adsorbed Ir monomer on Cu(111) stretched biaxially by 1.5% by r2SCAN+rVV10 (remark: functionals disagree on its spin) => distance to the closest Cu atom at the energetically most favorable site 2.33 Å, elevation above the unadsorbed surface's outermost atom at the energetically lowest site 1.71 Å, Bader charge q in the most favorable site -0.43 e, absolute Hirshfeld spin moment of the adatom at its most stable site 1.05 μB